{"compound": "splitting of surface-bound Ta(CH3OH)(CH3O)3N into surface-bound Ta(CH3O)3N and CH3OH on the nitrogen-terminated (10-11) face of the epsilon phase of TaN", "method": "r2SCAN+rVV10//rev-vdW-DF2", "remark": "this method puts whole depositions too far uphill", "surface reaction energy ΔE, each adsorbate in its own cell [eV]": -0.72}
{"compound": "subsurface interstitial Cl under the W(100) surface", "system": "1.2 Cl atoms/nm², most stable site 2.15 to 4.3 Å deep", "method": "rev-vdW-DF2", "signed vertical distance of Cl above the clean slab's top atoms [Å]": -4.02, "closest chlorine–tungsten contact distance [Å]": 2.18, "Cl Bader charge [e]": -0.95}
{"compound": "reaction Ti(CH3)(NH2)Cp2* → Ti(CH3)Cp2* + NH2* on N/Ti-terminated TiN(100)", "method": "rev-vdW-DF2", "remark": "this method missed its lab check; the barrier may be too low, as DFT didn't follow the whole path", "transition-state energy relative to the adsorbed reactant [eV]": 1.19}
{"compound": "bare Ti(0001)", "system": "ordered monolayer of the amine C4H11N (R-NH2 → RNH2*, R = butyl)", "method": "BEEF-vdW on rev-vdW-DF2 geometries", "remark": "not checked against measurements; r2SCAN+rVV10's magnetism here may be an artefact; a small difference, which magnifies errors; at one density or more, without spin, though the layer may be magnetic", "energy change per molecule added on taking the packing density from 3.85 to 4.49 per nm² (negative if energy is released) [eV]": -1.4, "energy change per molecule added on taking the packing density from 4.49 to 5.39 per nm² (negative if energy is released) [eV]": -0.1}
{"compound": "initially clean Cu(110) with 16.7 N atoms added per nm²", "system": "recoil ejection of N from the surface, N knocked outward at 0° to the surface normal, starting 0.05 Å below the highest atom, 4 N-Cu bonds to the substrate, 0.72 nm² supercell at 0 K", "method": "r2SCAN molecular dynamics", "remark": "not checked against measurements", "outward kinetic energy of the emitted nitrogen atom far from the surface, estimated for a recoil of 6.146 eV [eV]": 0.04, "outward kinetic energy of the emitted nitrogen atom far from the surface, estimated for a recoil of 8.181 eV [eV]": 2.34}
{"compound": "amorphous In-Zn-O with In:Zn = 2:1", "system": "O atom (bonded to 3 In and 1 Zn; 2.87 Å from the defect) at interstitial H (charge +1; as a hydroxyl; nearest metals Zn at 2.4 Å, Zn at 2.5 Å, Zn at 2.5 Å, In at 2.8 Å and Zn at 2.9 Å)", "method": "DFT-r2SCAN", "remark": "not checked against measurements; a learned potential made the glass; without the cell's charged background, about 0.2 eV higher per unit of positive charge; with the core hole its sign may differ", "initial-state contribution to the O 1s binding energy shift from the average over O atoms in the defect-free film [eV]": 0.12, "initial-state contribution to the O 1s binding energy shift, referenced to the same atom with no defect present [eV]": 0.14}
{"compound": "bare α-quartz SiO2(0001), dangling bonds closed as Si–O–Si bridges", "system": "etch step (*O)SiF3 + H2O(g) → *OH + SiF3(OH)(g) (H2O breaking the last Si-O back bond; once the site has reacted with 3 HF), 1.44 nm² supercell", "method": "r2SCAN+rVV10", "remark": "this method missed its lab check on barriers", "Ea (from the adsorbed state) [eV]": 1.29, "transition state energy ETS referenced to the free reactants [eV]": 0.66, "transition-state energy relative to the adsorbed products [eV]": 1.18}
{"compound": "the reaction Si3H8* → SiH3SiH2SiH2* + H* on Si-terminated tetragonal MoSi2(112) precovered with 8.1 Cl per nm²", "system": "1.24 nm² cell", "method": "optB88-vdW//rev-vdW-DF2", "remark": "the same calculation in rev-vdW-DF2 missed its lab check on clean surfaces' barriers; the layer has a lower arrangement that the search missed; the surface itself rearranges; the layer rearranges into a higher form than its reference, and a lower one may exist; may include a further rebuilding of the surface", "TS energy vs. gas-phase reactant [eV]": 1.11}